Formula; Space group; System; Functional; Remark; Result
LuFeGe2; Cmcm, No. 63; under biaxial strain of -3% in the (001) plane; PBEsol; -; "density of states N(E) averaged over approximately EF ± 0.2 eV 0.836 states/eV per atom; E_strain 9.235 meV atom⁻¹; average in-plane stress (tensile positive) -2.976 GPa"
SrAu3Ga2; P6/mmm, No. 191; -; r²SCAN; doubtful; mean atomic volume 20.7 Å³/atom
Fe6Co; R-3m, No. 166; 1.5 GPa; PBEsol; -; mean atomic volume 10.9 Å³/atom
NbMo2Se4Te2; P-6m2, No. 187; [11-20] axis strained uniaxially by +0.8%; rev-vdW-DF2; -; total magnetic moment per atom 0.06 μB per atom
kesterite Ag2ZnSiS4; -; -; PBEsol; -; "lowest optical phonon frequency at Γ (imaginary shown as negative) 31.60 cm^-1; average high-frequency dielectric constant 6.870; polarization-averaged long-wavelength refractive index 2.621"
CsBrF6; R-3m; -; HSE06; -; calculated energy gap 5.42 eV
Ni3Sn; Fm-3m, No. 225; 16 GPa; LDA; -; "density of states N(E) averaged over approximately EF ± 0.2 eV 0.631 states/eV per atom; average electron speed at the Fermi level 5.059 10⁵ m/s"
Ca2Nb2O7; P2_1, No. 4; -; HSE06; -; calculated minimum direct band gap 4.603 eV